the V-Cu compound VCu2 (Immm, No. 71) was studied in DFT-HSE06, where its formation energy per atom equals 0.2 eV/atom.
Within DFT-r2SCAN, PSc3Se2 (C2/c, No. 15) is found to have a formation energy per atom of -1.9 eV/atom.
the aluminum selenide Al3Se2 (R-3m, No. 166) was studied in DFT (LDA), where its formation energy per atom equals -0.3 eV/atom.
Within DFT-PBEsol, the manganese iron carbide MnFe3C4 (Pmm2, No. 25) is found to have a formation energy per atom of 0.5 eV/atom.
NbCu7 (Fm-3m) was studied in DFT-HSE06 (remark: doubtful), where its formation energy per atom equals 0.2 eV/atom.
Within WC, Li2NiIn (F-43m) is found to have a formation energy per atom of -0.2 eV/atom.
the Ru-Co-Al compound Ru2CoAl4 (R-3m, No. 166) was studied in DFT-r2SCAN, where its formation energy per atom equals -0.5 eV/atom.
the cesium silver selenide CsAgSe (Cmcm, No. 63) was studied in DFT-PBEsol, where its formation energy per atom equals -0.7 eV/atom.
Within DFT-r2SCAN, the Ba-Pt-Ni-Al compound BaPtNiAl5 (Imm2, No. 44) is found to have a formation energy per atom of -0.7 eV/atom.
the silver hafnium hydride Ag3HfH7 (Fmm2, No. 42) was studied in AM05 (remark: doubtful: it includes the strain energy of another functional's geometry), where its formation energy per atom equals 0.0 eV/atom.
the zinc beryllium cadmium selenide Zn2BeCd3Se6 (P3m1, No. 156) was studied in DFT-r2SCAN, where its formation energy per atom equals -0.7 eV/atom.
Within DFT-r2SCAN, ordered Cs0.5Na0.5CdP (P4mm, No. 99) is found to have a formation energy per atom of -0.4 eV/atom.
the cobalt copper antimonide CoCu2Sb8 (P-1, No. 2) was studied in DFT-HSE06 (remark: doubtful: it includes the strain energy of another functional's geometry), where its formation energy per atom equals 0.1 eV/atom.
the Ru-Ir-Cu-Al compound Ru4IrCu3Al8 (Amm2, No. 38) was studied in optPBE-vdW, where its formation energy per atom equals -0.6 eV/atom.
ordered PbCd0.5Zn0.5Se2 (Pmmm, No. 47) was studied in DFT-HSE06 (remark: doubtful: it includes the strain energy of another functional's geometry), where its formation energy per atom equals -0.5 eV/atom.
the lead cadmium sulfide Pb4CdS5 (Immm, No. 71) was studied in DFT-r2SCAN, where its formation energy per atom equals -0.7 eV/atom.
Within MACE-MPA-0 (machine-learned potential), the tantalum cobalt nickel silicide Ta2Co3NiSi6 (R3m, No. 160) is found to have a formation energy per atom of -0.3 eV/atom.
Within r2SCAN+rVV10, CI2Y2 (P-3m1, No. 164) (remark: doubtful: it includes the strain energy of another functional's geometry) is found to have a formation energy per atom of -1.4 eV/atom.
Within DFT-PBEsol, GaP3Sb2 (Immm, No. 71) is found to have a formation energy per atom of 0.0 eV/atom.
NbRhAl5 (P4/mmm) was studied in DFT-PBEsol, where its formation energy per atom equals -0.5 eV/atom.
the Ta-Nb-W compound Ta2NbW8 (C2/m, No. 12) was studied in MACE-MPA-0 (machine-learned potential), where its formation energy per atom equals -0.1 eV/atom.
ReTe2 (P63/mmc) was studied in r2SCAN+rVV10, where its formation energy per atom equals 0.2 eV/atom.
Within DFT (LDA), H4IInNa2O4 (P4/nmm, No. 129) (remark: doubtful: it includes the strain energy of another functional's geometry) is found to have a formation energy per atom of -1.5 eV/atom.
Cs2MnF4 (I4/mmm) was studied in DFT-r2SCAN, where its formation energy per atom equals -3.0 eV/atom.